First-principles data

At the AM05 level, Ca4Ti3O10 in I4/mmm shows a hole mass (harmonic mean over directions) of 1.262 m_e.
At the TM level, CuCrTe2 in R-3m (at 4 GPa) shows a density of states within about 0.2 eV of the Fermi level of 0.338 states/eV per atom, a mean Fermi velocity of 3.896 10⁵ m/s, a spin polarisation near the Fermi level of -27.40 % and a largest spin moment on one atom of 2.742 μB.